Simulation summary

Q: What does ωB97X-D3(BJ) give for gaseous Ag(N2)⁺ (singlet, cation of: (dinitrogen)silver)?
A: The Ag-N distance (center to ligand) is 2.287 Å.